Computed values

Task: estimate the HSE06 with spin–orbit coupling result for electrons in Cu2CdGeSe2S2 [Fmm2].
Answer: Seebeck coefficient α for a doping density of 1e+18/cm³ at 900 K -404 μV/K, Seebeck coefficient α for a doping density of 1e+19/cm³ at 900 K -218 μV/K and Seebeck coefficient α for a doping density of 1e+20/cm³ at 900 K -102 μV/K

Task: estimate the HSE06 with spin–orbit coupling result for free holes in Bi2Te3-type In<sub>2</sub>Te<sub>3</sub>.
Answer: Seebeck coefficient α for a doping density of 1e+18/cm³ at 600 K 10 μV/K, Seebeck coefficient α for a doping density of 1e+19/cm³ at 600 K 10 μV/K, Seebeck coefficient α for a doping density of 1e+20/cm³ at 600 K 10 μV/K and Seebeck coefficient α for a doping density of 1e+21/cm³ at 600 K 6 μV/K